Computed values

cubic indium oxide, fluorine-for-oxygen substitution complexed with an interstitial fluorine atom (F_O–F_i), charge +1, spin 1/2, about C1 symmetry, nucleus: In with 6 O at 2.09 to 2.22 Å, 2.09 Å from the atom with the most spin
functional: hybrid DFT (HSE06)
quadrupole coupling eQVzz/h of ¹¹⁵In: 198 MHz
field-gradient asymmetry η: 0.80
net spin on the atom (in its Voronoi cell): -0.008 electrons
net s spin on the atom (in its PAW sphere): -0.011 electrons
net p spin on the atom (in its PAW sphere): -0.010 electrons
net d spin on the atom (in its PAW sphere): 0.008 electrons

IGZO (space group P2/m), tin-for-gallium substitution complexed with a vacancy on the zinc sublattice (Sn_Ga–V_Zn), Ga and Zn ordered in rows, charge 0, spin 1/2, about C1 symmetry, nucleus: In with 6 O at 2.13 to 2.22 Å, 2.22 Å from the atom with the most spin, the lower in isotropic coupling's size of 2 such
functional: DD-PBE0 on HSE06 geometries
remark: this charge is never the stable one
quadrupole coupling eQVzz/h of ¹¹⁵In: 189 MHz
net spin on the atom (in its Voronoi cell): -0.006 electrons